Computed values

Bi3AsTe3 (P2_1/m); DFT-HSE06; computed direct gap Eg^dir: 0.50 eV